Calculated properties

Task: estimate the MACE-MPA-0 (machine-learned potential) result for ScZn3GaS6 (#160).
Answer: stiffness matrix element C44 22.09 GPa, Poisson's ratio (Hill) 0.314, polycrystalline longitudinal sound velocity 5.152 km s⁻¹, polycrystalline shear wave velocity 2.683 km s⁻¹ and elastic Debye temperature θ_D 324.6 K

Q: What does SevenNet-l3i5 (machine-learned potential) give for Na2H6GeO6 (#148) (remark: doubtful: it relaxed to a cell whose proportions differ from the given one's by over 8%)?
A: The stiffness matrix element C44 is 20.59 GPa, the Poisson's ratio (Hill) is 0.326, the polycrystalline longitudinal sound velocity is 3.979 km s⁻¹, the polycrystalline shear wave velocity is 2.023 km s⁻¹ and the elastic Debye temperature θ_D is 327.3 K.

Task: estimate the SevenNet-0 (machine-learned potential) result for ordered Ba0.5Sr0.5As (#187).
Answer: stiffness matrix element C44 17.72 GPa, Poisson's ratio (Hill) 0.305, polycrystalline longitudinal sound velocity 3.742 km s⁻¹, polycrystalline shear wave velocity 1.982 km s⁻¹ and elastic Debye temperature θ_D 203.6 K

Task: estimate the PET-OMat-S (machine-learned potential) result for RbNaLi2Se2 (P4mm).
Answer: stiffness matrix element C44 6.28 GPa, Poisson's ratio (Hill) 0.269, polycrystalline longitudinal sound velocity 3.319 km s⁻¹, polycrystalline shear wave velocity 1.865 km s⁻¹ and elastic Debye temperature θ_D 210.1 K